DD-PBE0 on HSE06 geometries run on GaN, Be-Mg pair (BeGa–MgGa), charge -1, spin 1/2, about C1 symmetry, nucleus: Ga with 4 N at 1.94 to 1.96 Å, 3.43 Å from the atom with the most spin (remark: the isotropic part lacks core polarization) finished: isotropic hyperfine parameter a(⁶⁹Ga) = -21.7 MHz, axial hyperfine coupling constant b of ⁶⁹Ga (with A∥ = a + 2b) = 0.58 MHz